Calculated properties

With r2SCAN ΔSCF on r2SCAN+rVV10 geometries, we obtain for an F atom (in F4W; bonded to W, and to Zn of the surface) of the adsorbed product of the step WF5* → WF4* + F* (earlier: WF6 dissociates at its bond to F) on clean wz-ZnO(10-10) surface (coverage 0.75 per nm²) (remark: not checked against measurements; the product may have lower forms; less sure, as electrons probably drifted into a level that the hole pulls down) a ΔBE(F 1s) vs. F bonded to W in WF6(g) of -3.16 eV and a final-state contribution to the F 1s core-level shift relative to F bonded to W in gas-phase WF6 of -1.24 eV.

Calculations on Ni/Si-terminated NiSi(010) with one Si atom 3.3 Å below the surface replaced by Ru (axes b < a < c) with RPBE on rescaled rev-vdW-DF2 geometries (remark: the same calculation in rev-vdW-DF2 missed its lab check on pure metals) yield a substitution energy of Ru for Si relative to bulk Ru and bulk Si of 1.45 eV and a segregation energy ΔE_seg referenced to a like site 5.0 Å beneath the surface (negative values favour this site) of -1.11 eV.

Calculations on a shorted MIM structure with NbN(001) plates and a (001)-oriented Pca2_1 Hf0.5Zr0.5O2 insulator (8 cation planes thick, ordered alloy, rock-salt NbN strained to fit the film, abrupt single-domain model, polarization counted from cubic fluorite) with PBEsol on r2SCAN+rVV10 geometries (remark: the same calculation in HSE06 missed its lab check; the electrode is strained by up to 6.6%; the film became distorted at an interface) yield a Φn (P pointing away from the interface) of 2.05 eV, an electron injection barrier at the electrode to which the polarization points of 0.94 eV and a p-type SBH (polarization away from the interface) of 1.98 eV.

With TASK, we obtain for near-interfacial aluminum vacancy in the Al2O3/Al0.25Ga0.75N(0001) system (4.1 Å into the Al0.25Ga0.75N from interface 2, the N face, (000-1), of Al0.25Ga0.75N against Al2O3, at a site bonded to 4 N) (remark: one site in one model; one charge is only metastable; the defect moves or rebonds away from this site; not converged with the cell's size; the same calculation in HSE06 missed its lab check) an E(+4/+3) − EV, with EV of Al0.25Ga0.75N of -0.22 eV.

With B3LYP-D4/C-PCM, we obtain for the first transition state in the aqueous cleavage of the Si-N bond of Si(SiH3)2(NH2)-NHSiH3 (a cluster model of silicon-rich nitride) by F⁻ (3 further explicit waters, etchant at 1 mol/L, associative path; at this point: Si-F forms) a r(Si–N_leaving) of 1.742 angstrom, an absolute value of the imaginary frequency of 77 1/cm, a silicon–fluorine separation along the forming bond of 2.132 angstrom and an angle between the forming bond and the leaving-group bond of 81 degrees.

With r2SCAN meta-GGA, we obtain for a Ga atom (bonded to 4 O; 3.88 Å from the defect) at interstitial H (charge -1; as H on metal; nearest metals Zn at 1.6 Å, Ga at 1.7 Å, Ga at 3.0 Å, Ga at 3.1 Å and Ga at 3.6 Å) in non-crystalline Ga-Zn oxide of metal composition Ga:Zn = 5:1 (remark: not checked against measurements; a learned potential made the glass; usually not the lowest form at this charge; without the cell's charged background, about 0.2 eV higher per unit of positive charge; with the core hole its sign may differ) an initial-state chemical shift of the Ga 1s binding energy from its mean in the defect-free film of -0.04 eV and an initial-state Ga 1s core-level binding energy shift relative to the same atom in the defect-free structure of 0.06 eV.

Calculations on an O atom (in HO2; bonded to O, and to 3 La of the surface) of the adsorbed product of the step OH* + H2O2 → OOH* + H2O on (0001)-oriented hexagonal La2O3 with a hydroxylated surface carrying 10.0 OH sites per nm² (coverage 0.83 per nm²) with PBEsol ΔSCF on r2SCAN+rVV10 geometries (remark: its lab check passed, but had no case like this; one of several forms of this termination; the surface is metastable, as it has a lower form; the substrate's O line converged slowly; the product may have lower forms; a little less sure, as it converged slowly) yield an O 1s relative binding energy (substrate line set to zero) of 3.02 eV.

Calculations on the gas-phase abstraction Ir(Me-amd)(CO)2 + O → Ir(CH3NC(CH2)NCH3)(CO)2 + OH (Me-amd: N,N'-dimethylacetamidinate) with ωB97X-D3(BJ) yield a Hirshfeld charge of Ir in the first product of 0.07 e, a length of the newly formed O–H bond in the second product of 0.98 angstrom, a Mayer bond order (MBO) of the newly formed O–H bond in the second product of 0.99 and an O Hirshfeld charge (product 2) of -0.17 e.

Calculations on the protolytic cleavage of a ligand from AlF3 by CH3C(O)OH yielding Al(CH3C(O)O)F2 and HF in the gas phase with PBE0-D3(BJ)//ωB97X-D3(BJ) yield an enthalpy change of the reaction at 298 K of -52.2 kJ mol⁻¹.

Calculations on WCl5 on Si-terminated tetragonal WSi2(112) with 18.5 preadsorbed W atoms per nm² (1.24 nm² cell) with rev-vdW-DF2 (remark: this method missed its lab check on clean surfaces; an adsorbed state may be short-lived; it may split as it lands; the layer is metastable) yield an energy of adsorption (negative = exothermic) of -8.08 eV and a ΔE_ads relative to the clean surface (positive = weaker adsorption) of -5.19 eV.

With DD-PBE0 on HSE06 geometries, we obtain for Li on Zn's site next to Zn on Ga's site in InGaZnO4 (P2/m) (Ga and Zn ordered in rows, charge -1, spin 1/2, about C1 symmetry, nucleus: Zn with 4 O at 1.97 to 1.99 Å, 1.97 Å from the atom with the most spin) a ⁶⁷Zn quadrupolar coupling constant CQ of -4.92 MHz and a ∫(ρ↑ − ρ↓) dV over the atom's Voronoi cell of 0.000 electrons.

Calculations on the reaction Si-CH3 + HBr → Si-Br + CH4 of one molecule with one Si-CH3 bond in OSG (SiCOH) with one methyl group per three Si atoms (modeled as Si30C10O55H30) (at one 1.84 Å bond picked for a low product, with the attacked Si bonded to 3 O and 1 C, and the leaving C to 3 H and 1 Si at angles of 111°, 111° and 111° to the bond) with r2SCAN on r2SCAN+rVV10 geometries (remark: barely checked against measurements; the glass is a bond-switching model; probably about 0.2 eV too low, to judge by coupled cluster on molecules) yield a transition-state energy relative to the gas-phase molecule and pristine glass of 1.92 eV and an Ea (from the molecule's lowest state next to the bond) of 2.14 eV.

Calculations on subsurface interstitial Cl under the Mo(100) surface (1.3 Cl atoms/nm², most stable site 2.15 to 4.3 Å deep) with r2SCAN+rVV10 on rescaled rev-vdW-DF2 geometries (remark: the same calculation in rev-vdW-DF2 missed its lab check on pure metals; metastable, as a structure with a displaced host atom lies over 1 eV lower) yield an absorption energy E_abs of Cl referenced to HCl(g) − 1/2 H2(g) (negative when exothermic) of 6.66 eV and an energy relative to adsorbed Cl of 9.11 eV.

Calculations on an O atom (bonded to 2 Ga and 1 Zn; 3.16 Å from the defect) at an O vacancy with one H 2.2 Å away (charge -1; as H on metal; the missing O was bonded to 1 Ga and 3 Zn; the metals nearest to the vacant site are Zn at 1.5 Å, Zn at 1.9 Å, Zn at 2.1 Å, Ga at 2.3 Å and Ga at 3.4 Å) in non-crystalline Ga-Zn oxide of metal composition Ga:Zn = 1:1 with HSE06 on r2SCAN geometries (remark: such values missed their lab check; a learned potential made the glass; the structure isn't a minimum in HSE06; metals trap two of the electrons) yield a ¹⁷O quadrupolar coupling constant C_Q of -5.59 MHz.

Calculations on Co(EtCp)2 adsorbed on Si-terminated CoSi2(111) precovered with 5.4 Cl per nm² (1.49 nm² cell) with rev-vdW-DF2 (remark: this method missed its lab check on clean surfaces; includes a transfer of charge that depends on the cell, and is probably overstated) yield an energy of adsorption (negative = exothermic) of -2.67 eV and a ΔE_ads relative to the clean surface (positive = weaker adsorption) of -0.82 eV.

With B2GP-PLYP-D3(BJ)//ωB97X-D3(BJ), we obtain for the Nb(CF3)Cl3⁻ + Cl dissociation channel of electron attachment to an isolated Nb(CF3)Cl4 molecule (remark: not checked against measurements) a thermochemical threshold at 0 K of 0.38 eV.

With rev-vdW-DF2, we obtain for an ordered monolayer of the amine C6H7N (R-NH2 → RNH2*, R = phenyl) on pristine Ta(110) (3.72 molecules per nm², 2 per cell) (remark: a ring has leant over, and binds through its carbons) a mean number of surface anchoring bonds of 6.5 per molecule, an average length of the bonds between the molecule's carbon and surface tantalum of 2.39 angstrom and an average length of the bonds between the molecule's nitrogen and surface tantalum of 2.42 angstrom.

Calculations on single W atom on freestanding pristine monolayer PtS2 in the 1T phase with RPBE on r2SCAN+rVV10 geometries (remark: the same calculation in r2SCAN+rVV10 missed its lab check; may not be converged; at its deepest site the atom has taken the place of one Pt, which it pushed off) yield an E_sheet + E_free atom − E_sheet+atom at the most stable site of 5.47 eV.

With HSE06 hybrid DFT, we obtain for Ca on Hf's site next to N on O's site in monoclinic HfO2 (P21/c) (charge +1, spin 1, on the O site with 3 Hf at a mean 2.08 Å, about C1 symmetry, nucleus: Hf with 7 O at 2.03 to 2.36 Å, 3.13 Å from the atom with the most spin) (remark: the isotropic part lacks core polarization) a ¹⁷⁷Hf HFC principal value Aii (lowest in magnitude) of 10.7 MHz, a hafnium-177 hyperfine interaction tensor eigenvalue with the middle absolute value of 10.9 MHz and a hafnium-177 hyperfine interaction tensor eigenvalue farthest from zero of 15.8 MHz.

Calculations on the band of the Si-O stretch of OH bonded to Si (mixed with the motion of the slab's own bonds; bend of OH bonded to Si; the higher in wavenumber of 2 such; 3 modes per cell) at the reacting site after the step La-O-H* + HfCl4 → La-O-HfCl3* + HCl (earlier: LaCp3 binds at O-H and loses Cp as CpH, then H2O replaces the grafted group's Cp with OH, releasing CpH (twice)) on OH-terminated α-cristobalite SiO2(101) with 4.9 single Si-OH groups per nm² (1.6 nm² cell) with rev-vdW-DF2 (remark: not checked against measurements; the product may have lower forms) yield an out-of-plane IR intensity per cell of 71 km/mol.

Calculations on H2* → 2 H* on MeCp-precovered Rh(211) (2.2 MeCp nm⁻²) (1.78 nm² cell) with rev-vdW-DF2 (remark: this method missed its lab check on clean surfaces' barriers; no saddle, as the path falls straight to the products) yield a height of the proposed path's energy maximum above the individually adsorbed products of 0.64 eV.

Calculations on the reaction Ir(Cp)* → Ir(cyclo[CCHCHCHCH])* + H* on Ir(211) with harmonic transition-state theory on RPBE//rev-vdW-DF2 (remark: an adsorbate's ring lies on the surface, and has nearly left its metal) yield a log10 of the site-normalized backward rate constant in s⁻¹ at unit coverages, 300 °C of 6.7.

Calculations on an Al atom (in C4H10AlO2; bonded to 2 O, and to 3 O of the surface) of the adsorbed product of the step O-AlMe(OiPr)* + H2O2 → O-Al(OMe)(OiPr)* + H2O (earlier: AlMe2(OiPr) monomer binds at O-H and loses Me as CH4) on hydroxylated alpha-phase Al2O3 (0001) with 15.3 × 10¹⁴ bridging OH groups per cm² (coverage 0.73 per nm²) with r2SCAN ΔSCF on r2SCAN+rVV10 geometries (remark: its lab check passed, but had no case like this; its calibration, in a metal, may not carry over; the product may have lower forms) yield a binding energy Eb of the aluminum 2p3/2 level with respect to the vacuum level of the surface without adsorbates (calibrated to one measured line) of 77.65 eV.

Calculations on a B-on-N antisite neighboring a Mg substitutional on B in hexagonal BN (at the measured lattice, charge +2, spin 1/2, about Cs symmetry) with HSE06 hybrid DFT yield a total spin population on the B atoms of 0.74 electrons, a total spin population on the Mg atoms of 0.07 electrons and a total spin population on the N atoms of 0.20 electrons.